{"compound": "monoclinic Pd₈SbSe₂(100) surface", "space_group": "C2/m, #12", "system": "film thickness 7.0 Å", "method": "HISS", "remark": "doubtful: the k-mesh, or the interpolation on it, may be too coarse", "vacuum work function [eV]": 4.94}
{"compound": "NiCoIn₂Sb₂", "system": "film, in (112̄0) orientation,, approximately 9 Å thick, {110} in cubic notation, with gold replacing the outermost cobalt", "method": "r²SCAN", "remark": "doubtful", "vacuum work function [eV]": 4.31}